Computed values

Compound	Symmetry	System	measured	Functional	Result
BN	P-6m2	-	BN (phase not stated): formation enthalpy = -254.4 kJ/mol, or -1.318 eV/atom (298 K)	r2SCAN+rVV10	ΔEf -1.41 eV per atom
MgTi2Cu3	P4/mmm	lattice fixed to that of MgTi2Pd3	-	DFT-LDA	magnetic moment per atom 0.00 Bohr magnetons per atom